DFT results

orthorhombic BiPd3Se (space group Imma, No. 74) by r²SCAN -> colour CIELAB (L*) 80, colour CIELAB (a*) 0.00, colour CIELAB (b*) 10, colour CIELAB (C*) 10
tetragonal SnAg9Mg2 (space group P4/mmm, No. 123) by r²SCAN -> colour CIELAB (L*) 89, colour CIELAB (a*) 3, colour CIELAB (b*) 11, colour CIELAB (C*) 11
orthorhombic IrNiMg2Ge2 (space group Ibam, No. 72) by r²SCAN -> colour CIELAB (L*) 73, colour CIELAB (a*) -4, colour CIELAB (b*) 12, colour CIELAB (C*) 12
Hf2Zr3In3 (space group Immm) by r²SCAN -> colour CIELAB (L*) 78, colour CIELAB (a*) 1, colour CIELAB (b*) 4, colour CIELAB (C*) 4
orthorhombic AgHf2C (space group Cmcm, No. 63) by r²SCAN -> colour CIELAB (L*) 77, colour CIELAB (a*) -2, colour CIELAB (b*) 10, colour CIELAB (C*) 11
MgFeRhPd (space group F-43m) by r²SCAN -> colour CIELAB (L*) 78, colour CIELAB (a*) 3, colour CIELAB (b*) -3, colour CIELAB (C*) 4
tetragonal SnPdAu2 (space group P4/mmm, No. 123) by r²SCAN -> colour CIELAB (L*) 74, colour CIELAB (a*) 7, colour CIELAB (b*) 1, colour CIELAB (C*) 7
Ag5InSn2 (space group I4/mmm) by r²SCAN -> colour CIELAB (L*) 88, colour CIELAB (a*) 2, colour CIELAB (b*) -3, colour CIELAB (C*) 4
Co2RuInC (space group P4/mmm) by r²SCAN -> colour CIELAB (L*) 76, colour CIELAB (a*) 1, colour CIELAB (b*) 9, colour CIELAB (C*) 9
Ta6W (space group C2/m) by r²SCAN -> colour CIELAB (L*) 72, colour CIELAB (a*) 2, colour CIELAB (b*) -1, colour CIELAB (C*) 3
Zr4Ti3 (space group P63/m) by r²SCAN -> colour CIELAB (L*) 83, colour CIELAB (a*) 0.00, colour CIELAB (b*) 0.00, colour CIELAB (C*) 0.00
monoclinic AuBaSe3 (space group P2_1/m, No. 11) by r²SCAN+rVV10 -> colour CIELAB (L*) 59, colour CIELAB (a*) 10, colour CIELAB (b*) 5, colour CIELAB (C*) 11
orthorhombic Ga3PdRu2 (space group Cmmm, No. 65) by r²SCAN -> colour CIELAB (L*) 76, colour CIELAB (a*) 1, colour CIELAB (b*) 2, colour CIELAB (C*) 2
Mg3IrBi (space group Pmma) by r²SCAN -> colour CIELAB (L*) 76, colour CIELAB (a*) 0.00, colour CIELAB (b*) 2, colour CIELAB (C*) 2
rhombohedral Nb7Zr (space group R-3m, No. 166) by r²SCAN -> colour CIELAB (L*) 77, colour CIELAB (a*) 3, colour CIELAB (b*) -3, colour CIELAB (C*) 4
cubic MnMoWTi (space group F-43m, No. 216) by r²SCAN -> colour CIELAB (L*) 81, colour CIELAB (a*) -1, colour CIELAB (b*) -1, colour CIELAB (C*) 2
orthorhombic Zn4Sr2Ba (space group Immm, No. 71) by r²SCAN -> colour CIELAB (L*) 86, colour CIELAB (a*) 1, colour CIELAB (b*) 7, colour CIELAB (C*) 7
tetragonal ZnFeV (space group I4mm, No. 107) by r²SCAN -> colour CIELAB (L*) 79, colour CIELAB (a*) 0.00, colour CIELAB (b*) 2, colour CIELAB (C*) 2
tetragonal Co4Ti5Zr (space group P4/mmm, No. 123) by r²SCAN -> colour CIELAB (L*) 76, colour CIELAB (a*) 1, colour CIELAB (b*) -3, colour CIELAB (C*) 3
Ca3Y3Pt4 (space group Amm2) by r²SCAN -> colour CIELAB (L*) 75, colour CIELAB (a*) 2, colour CIELAB (b*) 5, colour CIELAB (C*) 6
tetragonal AgZr2ScN (space group P4/mmm, No. 123) by r²SCAN -> colour CIELAB (L*) 75, colour CIELAB (a*) -3, colour CIELAB (b*) -5, colour CIELAB (C*) 6
orthorhombic GaCu2CaGe (space group Imm2, No. 44) by r²SCAN -> colour CIELAB (L*) 75, colour CIELAB (a*) 0.00, colour CIELAB (b*) -4, colour CIELAB (C*) 4
tetragonal Al2Ni9Hf (space group P4/mmm, No. 123) by r²SCAN -> colour CIELAB (L*) 84, colour CIELAB (a*) 0.00, colour CIELAB (b*) 7, colour CIELAB (C*) 7
CaRu2Ga3 (space group Cmcm) by r²SCAN -> colour CIELAB (L*) 76, colour CIELAB (a*) 3, colour CIELAB (b*) 15, colour CIELAB (C*) 15